Simulation summary

r²SCAN+rVV10 predicts that antipolar orthorhombic Pbca HfO$_2$ (film constrained in plane to the (101) net of the polar phase, biaxially strained by +3%, in its own energetically favored orientation) has a volume per cation site of 33.67 Å³ and a σ$_{in}$-plane, mean (+ tensile, − compressive) of 7.2 GPa.

HISS predicts that O on As's site next to a vacancy of As in zinc-blende GaAs (F-43m) (net spin 0 μB at charge 0 and 1 μB at charge -1) (remark: one charge is never the lowest (negative U); the same atoms are lower as another defect; such barriers missed their lab check, and real ones can be far lower) has a classical activation energy for electron capture at charge 0, from the CC diagram of 0.01 eV, a non-radiative electron-capture barrier by Marcus theory, starting from charge state 0 of 0.01 eV and a Marcus hole-capture barrier, q = -1 of 0.69 eV.

B3LYP-D4/C-PCM predicts that the first transition state in the aqueous cleavage of the Si-N bond of Si(OH)3-NHSiH3 (a cluster model of silicon nitride) by OH⁻ (2 further explicit waters, etchant at 1 mol/L, associative path; at this point: Si-O forms) has an interatomic distance r(Si-N) for the bond to the departing group of 1.722 Å, an abs(ν$_{imag}$) of 181 cm^-1, a Si···O distance for the bond being formed of 2.418 Å and an angle between the incoming and leaving groups at the reaction center of 83 deg.

rev-vdW-DF2 predicts that atomic Si adsorbed on Si-terminated MnP-type RhSi(011) (axes b < a < c) precovered with 13.9 F per nm² (simulation cell of 1.58 nm² in the surface plane) (remark: the surface itself rearranges; the layer rearranges into a lower form than its reference; the layer has a lower arrangement that the search missed; the search may have missed a lower arrangement of the layer; may include a further rebuilding of the surface; the layer is metastable) has a shortest Si–Rh bond length between adsorbate and surface of 2.33 Å and a shortest bond between an Si atom of the adsorbate and an Si atom of the surface of 2.45 Å.

binary-encounter-Bethe (BEB) theory on Hartree-Fock orbitals with an ωB97M-V threshold predicts that gaseous Ni(PH3) (name: (phosphine)nickel) (remark: not checked against measurements; its ionization threshold is unsure) has a ⟨σ$_{ion}$ v⟩ for Maxwellian electrons at kT_e = 2 eV of 1.1e-15 m³/s, a ⟨σ$_{ion}$ v⟩ for Maxwellian electrons at kT_e = 3 eV of 5e-15 m³/s, a ⟨σ$_{ion}$ v⟩ for Maxwellian electrons at kT_e = 5 eV of 2.1e-14 m³/s and a ⟨σ$_{ion}$ v⟩ for Maxwellian electrons at kT_e = 10 eV of 8e-14 m³/s.

r²SCAN with half a core hole gives an O atom (of a hydroxyl; neighbours Zn at 2.04 Å (which has 4 O), In at 2.25 Å (6 O), In at 2.37 Å (6 O); H at 0.969 Å; 0.97 Å from the defect) at interstitial H (charge +1; as a hydroxyl; nearest metals Zn at 2.3 Å, Zn at 2.3 Å, In at 2.5 Å, In at 2.6 Å and In at 2.7 Å) in amorphous In-Zn oxide (In:Zn = 5:1) (1 eV broadening, energy scale calibrated to ZnO's measured peak) (remark: such values missed their lab check; a learned potential made the glass) a photon energy at which the O K-edge absorption cross section first reaches 0.25 Mb of 533.87 eV, a normalized first moment of the O K-edge XAS spectrum over 528–548 eV of 539.68 eV, an O K-edge NEXAFS peak position (1st of 3) of 536.0 eV, a hν at the 2nd of 3 O K-edge absorption maxima of 539.4 eV and an energy of the 3rd of 3 absorption maxima at the oxygen K edge of 546.9 eV.

optB88-vdW//rev-vdW-DF2 gives CO adsorbed on Hf/N-terminated HfN(100) (remark: the same calculation in rev-vdW-DF2 missed its lab check) a ΔE$_{ads}$ (negative for stable adsorption) of -1.21 eV and a formation energy referenced to gas-phase CH$_4$, H$_2$O and H$_2$ of 1.42 eV.

DD-PBE0 gives Cl occupying the oxygen site in amorphous 5:1:6 In-Ga-Zn oxide (n-type limit (E$_F$ at the CBM), references ½Cl$_2$ and ½O$_2$) (remark: a learned potential made the glass; not checked against measurements; the sites that gave a value needn't be typical; some sites trap no further electrons; some of its traps are shallow in r2SCAN, and may ionise in a larger cell) a standard deviation of the defect formation energy across sites (q = -1) of 0.42 eV.

DD-r²SCAN gives a substitutional Ca impurity at the Ga site (CaGa) in β-gallium sesquioxide (Ga sublattice position coordinated by 6 O atoms, mean separation 2.00 Å, total spin magnetization 2 μB (charge state +1), 1 μB (charge state 0), metastable state of the 0 defect) (remark: the carrier changes its orbital on the way; the host also self-traps holes; from an extrapolated curve; such barriers missed their lab check, and real ones can be far lower) a classical hole-capture energy barrier from the crossing of the configuration-coordinate curves, initial charge 0 of 0.00 eV.

HSE06 on r²SCAN geometries gives an O atom (bonded to 3 In; 3.86 Å from the defect) at an O vacancy with one H 3.3 Å away (charge -1; as H on metal; the missing O was bonded to 3 In; the metals nearest to the vacant site are In at 1.4 Å, In at 1.9 Å, In at 2.3 Å, In at 3.1 Å and In at 3.8 Å) in amorphous In$_2$O$_3$ (remark: such values missed their lab check; a learned potential made the glass; metals trap two of the electrons, and in HSE06 such forms are almost never as stable as charge +1) a nuclear quadrupole coupling constant C_Q of ¹⁷O of 4.30 MHz.

r²SCAN ΔSCF on r²SCAN+rVV10 geometries predicts that a C atom (in C9H24HfN3; bonded to 3 H and C; one of 3 alike) of the adsorbed product of the step O-H* + Hf(NEtMe)4 → O-Hf(NEtMe)3* + HNEtMe on chlorinated α-Al2O3(0001), with 5.1 terminal Cl and 5.1 bridging OH per nm² (coverage 0.73 per nm²) (remark: not checked against measurements; the product may have lower forms) has a C 1s CLS (ref.: C bonded to 3 H and 1 C in gaseous Hf(NMeEt)4) of 1.14 eV, a ground-state (initial-state) contribution to the C 1s CLS relative to C bonded to 3 H and C in gas-phase Hf(NEtMe)4 of 2.01 eV and a final-state (screening) contribution to the C 1s core-level shift relative to C bonded to 3 H and C in gaseous Hf(NEtMe)4 of -0.87 eV.

r2SCAN meta-GGA gives Co substituting for Ti at the coincidence interface of C54 TiSi2(001) with Ti-terminated TiN(111) (solute density one per 1.38 nm², 7:19 coincidence cell, 4.2° rotation, TiN strained by -3.1% and -3.6%, cell setting with a shortest and c longest) (remark: not checked against measurements; an idealized interface, with no sites tried inside the TiN; the host has moments that may be an artifact; the interface was relaxed in a higher electronic state; the fracture surfaces are metastable; the conductor would break within itself first) a free surface segregation energy, bulk TiSi$_2$ substitutional site → TiSi$_2$ fracture surface (negative when surface-bound) of -2.06 eV.